{"formula": "tetragonal Al2AsN", "sg": "No. 123", "xc": "PW91", "remark": "doubtful: it includes the strain energy of another functional's geometry", "energy of mixing from AlN and AlAs in the Fm-3m structure [meV/atom]": 780.1}